Calculated properties

We ran GFN1-xTB (tight binding) on trigonal SnSi4C5 (space group P3m1) and found that its elastic constant C13 is 82.58 GPa, its elastic constant C33 is 419.5 GPa and its elastic constant C44 is 93.30 GPa.

We ran LDA on tetragonal AgCu2In (space group P4/mmm) and found that its formation energy is 0.0 eV/atom.

We ran HSE06 on monoclinic Ga3AlAs2Sb2 (space group Cm) and found that its theoretical band gap is 1.0 eV.

We ran LDA on GeSi3C3Sn (space group P3m1) (at 4 GPa) and found that its theoretical band gap is 0.0 eV.

We ran HSEsol on a sheet of SnS2 and found that its theoretical smallest direct gap is 2.580 eV.

We ran PBEsol on rhombohedral ScGa2Al2N5 (space group R3m) (at 2.5 GPa) and found that its change in volume is -1.338 %.

When CsCl-type YCu is calculated with r2SCAN, the volume is 21 Å³/atom.

We ran rigid-ion Morse (force field) on orthorhombic TiSiO4 (space group Cmmm) (biaxially strained by +1.5% in the (010) plane, cell otherwise fixed) and found that its lowest optical phonon at the zone centre (negative if imaginary) is -124.7 cm⁻¹.

When monoclinic Sr2PdZnSi6 (space group Cm) is calculated with rVV10, the density of states within about 0.2 eV of the Fermi level is 0.240 states/eV per atom.

When trigonal Ga2Cu (space group P-3m1) is calculated with PW91, the theoretical band gap is 0.0 eV.

When HfMoN2 (space group P-3m1) (-1% biaxial strain in the (10-10) plane) is calculated with PBE (remark: doubtful), the mean Fermi velocity is 3.407 10⁵ m/s.

We ran PET-MAD-S 1.6 (machine-learned potential) on trigonal YScGaN3 (space group P3m1) and found that its elastic constant C44 is 84.82 GPa, its Poisson's ratio (Hill average) is 0.305, its longitudinal speed of sound in a polycrystal is 7.181 km/s, its transverse speed of sound in a polycrystal is 3.801 km/s and its elastic Debye temperature is 557.0 K.

When GaAlN2 (space group P3m1) is calculated with PBEsol, the theoretical smallest direct gap is 2.814 eV.

When hexagonal YFeO3 (space group P63/mmc) (biaxially strained by +4.5% in the (0001) plane, cell otherwise fixed) is calculated with MACE-MPA-0 (machine-learned potential) (remark: not the ground state), the energy relative to the unstrained cell is 50.85 meV/atom and the mean in-plane stress, positive in tension is 12.59 GPa.

When monoclinic Y2ScInN4 (space group P2/m) ((010) plane strained biaxially by -1.5%) is calculated with PBEsol (remark: without LO-TO splitting), the highest zone-center phonon is 587 cm-1.

When Au2Pb (space group Fd-3m) (+1.6% biaxial strain in the (001) plane, other dimensions held) is calculated with r2SCAN (remark: doubtful), the energy relative to the unstrained cell is 6.789 meV/atom.